Calculations on trigonal Sn3S3Se2Te (P3m1, No. 156) with r2SCAN+rVV10 yield a volume of 25.6 Å³/atom.
With SevenNet-l3i5 (machine-learned potential), we obtain for hexagonal SnFe3Ge2 (P6/mmm, No. 191) (uniaxial [11-20] strain of -1.5%) a volume of 15.3 Å³/atom.